Simulation summary

- Y-doped monoclinic ZrO2 (P21/c) with Y on 6.25% of cation sites and charge-compensating vacancies on 1.56% of O sites, epitaxially strained to the (001) plane of the polar phase at 0% biaxial strain, in its own lowest-energy orientation, single Zr30Y2O63 SQS: DFT (PBEsol) (remark: not checked against measurements) mean static dielectric constant at fixed strain 20.1, static κ normal to the film at fixed strain, long axis out-of-plane, 2-fold axis in-plane 17.1, mean high-frequency relative permittivity 5.22, smallest eigenvalue of the static εr tensor at zero strain change 16.8, middle eigenvalue of the static dielectric tensor at fixed strain 21.3, largest eigenvalue of the static dielectric tensor at fixed strain 22.2
- t-phase ZrO2 (space group P42/nmc) with 6.25 cation% Ge, epitaxially strained to the (111) plane of the polar phase at +2% biaxial strain, in its own lowest-energy orientation, single Zr30Ge2O64 SQS: r2SCAN meta-GGA (remark: the same calculation in r2SCAN+rVV10 missed its lab check; the tetragonal cell is distorted, and is tetragonal only on average) mean static dielectric constant at fixed strain 35.5, static ε^S33 in the film frame, fourfold axis at ~55° to the film normal 28.0, smallest eigenvalue of the static εr tensor at zero strain change 19.4, middle eigenvalue of the static dielectric tensor at fixed strain 33.4, largest eigenvalue of the static dielectric tensor at fixed strain 53.6